[r2SCAN+rVV10] short-circuited RuO2(101)/wz-AlN(0001)/RuO2(101) heterostructure with each electrode terminated by its O plane, 8 cation planes thick, rutile RuO2 strained to fit the film, single domain, polarized from bottom to top, with one N moved from the film's outermost layer into the electrode at the bottom interface, one per 50 Å², neutral cell, planes counted from the interface that the polarization points away from (remark: not checked against measurements; an electrode reconstructed; the vacancy moved or changed its form; the defect may be spread over several sites): out-of-plane polar cation–anion displacement in cation layer 7 = 0.56 Å, out-of-plane polar cation–anion displacement in cation layer 8 = 0.56 Å
[r2SCAN+rVV10] shorted capacitor of wurtzite Al0.67Sc0.33N (0001) on Ti-ended TiN(111) and under W(110), 8 cation planes thick, ordered alloy with zigzag chains of the rarer cation, rock-salt TiN and bcc W strained to fit the film, abrupt single-domain model, polarized away from the top interface, planes counted from the interface that the polarization points away from (remark: not checked against measurements; the bottom electrode is strained by up to 5.6%): out-of-plane polar cation–anion displacement in cation layer 7 = 0.52 Å, out-of-plane polar cation–anion displacement in cation layer 8 = 0.56 Å
[r2SCAN+rVV10] short-circuited capacitor of tetragonal P4mm PbZr0.5Ti0.5O3(001) with Ir-terminated IrAl(001) electrodes, 17 cation planes thick, ending in (Zr,Ti)O2, ordered alloy, CsCl-type IrAl strained to fit the film, abrupt single-domain model, planes counted from the interface that the polarization points away from (remark: not checked against measurements; the electrode is strained by up to 5.7%): out-of-plane polar cation–anion displacement in cation layer 7 = 0.31 Å, out-of-plane polar cation–anion displacement in cation layer 8 = 0.41 Å, out-of-plane polar cation–anion displacement in cation layer 9 = 0.31 Å, out-of-plane polar cation–anion displacement in cation layer 10 = 0.42 Å, out-of-plane polar cation–anion displacement in cation layer 11 = 0.31 Å, out-of-plane polar cation–anion displacement in cation layer 12 = 0.42 Å
[r2SCAN+rVV10] wurtzite Al0.67Sc0.33N(0001) grown on Mo(110) and capped with Al(111), under short-circuit conditions, 8 cation planes thick, ordered alloy with zigzag chains of the rarer cation, bcc Mo and fcc Al strained to fit the film, abrupt single-domain model, polarized toward the top interface, planes counted from the interface that the polarization points away from (remark: not checked against measurements): out-of-plane polar cation–anion displacement in cation layer 7 = 0.50 Å, out-of-plane polar cation–anion displacement in cation layer 8 = 0.54 Å